DFT results

1. In7Pd3 (space group Im-3m), substitutional Bi on the Pd site, 1 out of 12: AM05 (remark: doubtful: it includes the strain energy of another functional's geometry) substitution energy E_sub 2.59 eV
2. Sn2Pd3Au2 (space group C2/m), substitutional Cd on the Au site, 1 out of 8: HSE substitution energy E_sub -0.25 eV
3. VNbO5 (space group P21/m): r²SCAN electron effective mass m* 2.10 m_0
4. Ti3Mn4Cr (space group Im-3m): PBEsol+SOC (remark: doubtful) electronic density of states near the Fermi level (within about 0.4 eV) 0.817 states/eV per atom, largest atomic spin magnetic moment 0.574 Bohr magnetons, magnitude of the largest atomic orbital magnetic moment 0.008 Bohr magnetons
5. W5NbTa4 (space group P4/mmm): PET-MAD-S 1.6 (machine-learned potential) cell volume per atom 16.9 A^3/atom
6. beta-aluminium titanate, substitutional Li on the Al site, 1 out of 12: GGA-PBEsol (remark: doubtful: the moment doesn't fit the electron count, so bands are partly filled on this k-mesh) total spin magnetic moment of the cell 1.091 Bohr magnetons, largest atomic spin magnetic moment 0.439 Bohr magnetons
7. Zn2Ni6N (space group P4/mmm), substitutional Hg on the Zn site, 1 out of 8: PET-OMAD-S (machine-learned potential) substitution energy E_sub 0.97 eV
8. NbTi4N4 (space group I4/m), (100) slab, film 6.7 angstroms in thickness: r²SCAN electronic density of states near the Fermi level (within about 0.2 eV) 0.599 states/eV per atom
9. CuAsSe (space group Pnma): r2SCAN+SOC calculated bandgap 0.00 eV
10. CuTaGe (space group Pnma), (001) slab, film 3.7 angstroms in thickness: r²SCAN electronic density of states near the Fermi level (within about 0.2 eV) 0.661 states/eV per atom
11. 1T-HfS2 (space group P-3m1): r2SCAN+rVV10 lattice parameter along the a axis 3.630 Å, cell parameter along the c axis 5.880 Å [experimental value: a = 3.632 Å (CdI2 type)]
12. SiN2 (space group Pa-3), B substituting for N, 1 in 16: HSE (remark: doubtful: two programs disagree under PBEsol) largest atomic spin magnetic moment 0.541 Bohr magnetons